Computed values

Task: estimate the DFT-PBE result for a sheet of VSSe (on the lattice of MoSSe).
Answer: mean distance to the closest neighbouring atom 2.407 Å, thickness t measured between outermost atomic centres 3.088 Å and mean bond length between the V site and its 6 nearest neighbours 2.432 Å

Q: What does DFT-r2SCAN give for monoclinic GeO8Sc4 (C2/m, monoclinic) (same cell size and shape as Ga4GeO8)?
A: The mean distance to the closest neighbouring atom is 1.925 Å and the mean first-shell distance at the Sc site is 2.076 Å.

Task: estimate the DFT-PBE result for rhombohedral BiFe2O6Ti (R3, rhombohedral) (+2.25% shear deformation between [11-20] and [0001]) (remark: not the ground state).
Answer: mean distance to the closest neighbouring atom 1.989 Å, smallest first-neighbour distance of iron 1.962 Å and maximum first-shell bond length around iron 2.282 Å

Task: estimate the DFT-PBE result for trigonal Al3Ga3N5P (P3m1, trigonal) (+1% uniaxial deformation along [1-100], cell otherwise fixed).
Answer: mean distance to the closest neighbouring atom 1.980 Å, smallest first-neighbour distance of phosphorus 2.228 Å and maximum first-shell bond length around phosphorus 2.397 Å

Q: What does DFT-PBEsol give for orthorhombic tantala (Pmmn, orthorhombic) (biaxially strained by +2.25% in the (001) plane) (remark: doubtful)?
A: The mean distance to the closest neighbouring atom is 1.958 Å, the smallest first-neighbour distance of tantalum is 1.926 Å and the ε_⊥ (normal to the (001) plane) is -0.459 %.

Q: What does DFT-r2SCAN give for tetragonal lutetium tetraboride (P4/mbm, tetragonal) (same cell size and shape as YB4)?
A: The mean distance to the closest neighbouring atom is 1.902 Å and the mean bond length between the Lu site and its 18 nearest neighbours is 2.820 Å.

Q: What does DFT-PBE give for Fe2PtPdNi8 (P2/m) (+3% biaxial strain in the (001) plane, other dimensions held)?
A: The mean distance to the closest neighbouring atom is 2.543 Å, the smallest first-neighbour distance of nickel is 2.523 Å and the maximum first-shell bond length around nickel is 2.774 Å.

Task: estimate the DFT-PBE result for zinc-blende gallium nitride (+2.4% uniaxial deformation along [001], cell otherwise fixed).
Answer: mean distance to the closest neighbouring atom 1.986 Å, smallest first-neighbour distance of gallium 1.986 Å and maximum first-shell bond length around gallium 1.986 Å

Q: What does DFT-PBEsol give for V2SbTe (P-6m2) (on the lattice of Cr2SbTe)?
A: The mean distance to the closest neighbouring atom is 2.716 Å and the mean bond length between the V site and its 8 nearest neighbours is 2.761 Å.

Task: estimate the DFT-PBEsol result for rhombohedral zinc silicon nitride (R3m, rhombohedral) (+3% biaxial strain parallel to (10-10), zero out-of-plane strain).
Answer: mean distance to the closest neighbouring atom 1.799 Å, smallest first-neighbour distance of nitrogen 1.678 Å and maximum first-shell bond length around nitrogen 2.196 Å

Task: estimate the DFT-PBEsol result for tetragonal Ba2CaReS6 (I4/m, tetragonal) (-3% uniaxial deformation along [001], cell otherwise fixed).
Answer: mean distance to the closest neighbouring atom 2.517 Å, smallest first-neighbour distance of sulfur 2.326 Å and maximum first-shell bond length around sulfur 2.333 Å

Task: estimate the r²SCAN+D3(BJ) result for monoclinic Se3Te5W4 (Pm, monoclinic) (+1.5% biaxial strain parallel to (001), zero out-of-plane strain).
Answer: mean distance to the closest neighbouring atom 2.663 Å, smallest first-neighbour distance of tungsten 2.534 Å and maximum first-shell bond length around tungsten 2.880 Å

Q: What does PBE+D3(BJ) give for monoclinic Mo4Se5Te3 (Pm, monoclinic) (-1.5% biaxial strain parallel to (001), zero out-of-plane strain)?
A: The mean distance to the closest neighbouring atom is 2.565 Å, the smallest first-neighbour distance of molybdenum is 2.517 Å and the maximum first-shell bond length around molybdenum is 2.702 Å.

Q: What does DFT-PBE give for trigonal BiLaO6Sc2 (P3m1, trigonal) (same cell size and shape as LaYSc2O6)?
A: The mean distance to the closest neighbouring atom is 2.191 Å and the mean bond length between the Bi site and its 7 nearest neighbours is 2.449 Å.

Q: What does DFT-PBE give for rhombohedral Al5As2P3 (R3m, rhombohedral) (same cell size and shape as Ga5P3As2)?
A: The mean distance to the closest neighbouring atom is 2.405 Å and the mean bond length between the Al site and its 4 nearest neighbours is 2.426 Å.

Q: What does DFT-r2SCAN give for a sheet of TiTe2?
A: The mean distance to the closest neighbouring atom is 2.775 Å, the thickness t measured between outermost atomic centres is 3.412 Å, the lattice constant a is 3.791 Å and the mean bond length between the Te site and its 3 nearest neighbours is 2.775 Å.

Q: What does PBE+D3(BJ) give for trigonal Ga4SSe2Te (P3m1, trigonal)?
A: The mean distance to the closest neighbouring atom is 2.466 Å, the lattice constant a is 3.813 Å, the cell parameter along the c axis is 15.83 Å and the mean bond length between the Ga site and its 4 nearest neighbours is 2.485 Å.

Task: estimate the DFT-PBEsol result for orthorhombic As2BIn2Sb (Imm2, orthorhombic) (-2.25% biaxial strain parallel to (001), zero out-of-plane strain).
Answer: mean distance to the closest neighbouring atom 2.275 Å, smallest first-neighbour distance of boron 2.051 Å and maximum first-shell bond length around boron 2.051 Å

Task: estimate the DFT-r2SCAN result for monoclinic MoPtSi4Ti2 (Pm, monoclinic) (+3% biaxial strain parallel to (001), zero out-of-plane strain).
Answer: mean distance to the closest neighbouring atom 2.488 Å, smallest first-neighbour distance of molybdenum 2.561 Å and maximum first-shell bond length around molybdenum 2.830 Å

Q: What does DFT-PBEsol give for TaMoC2 (Pmm2) (on the lattice of WMoC2)?
A: The mean distance to the closest neighbouring atom is 2.171 Å and the mean bond length between the Ta site and its 6 nearest neighbours is 2.208 Å.

Q: What does DFT-PBE give for cubic O6PbSr2Ti (Fm-3m, cubic) (same cell size and shape as Ba2TiPbO6)?
A: The mean distance to the closest neighbouring atom is 2.206 Å and the mean bond length between the Sr site and its 12 nearest neighbours is 2.960 Å.

Q: What does DFT-PBEsol give for Cd4SnSe5 (I4/mmm) (on the lattice of Pb4SnSe5)?
A: The mean distance to the closest neighbouring atom is 2.935 Å and the mean bond length between the Cd site and its 6 nearest neighbours is 3.025 Å.

Task: estimate the DFT-PBEsol result for monoclinic Cd6S7Zn (Cm, monoclinic) (+2.25% shear deformation between [100] and [010]).
Answer: mean distance to the closest neighbouring atom 2.466 Å, smallest first-neighbour distance of cadmium 2.512 Å and maximum first-shell bond length around cadmium 2.533 Å

Task: estimate the DFT-PBE result for tetragonal N7Nb5TaTi (I4mm, tetragonal) (+3.6% shear deformation between [001] and [100]).
Answer: mean distance to the closest neighbouring atom 2.167 Å, smallest first-neighbour distance of titanium 2.068 Å and maximum first-shell bond length around titanium 2.186 Å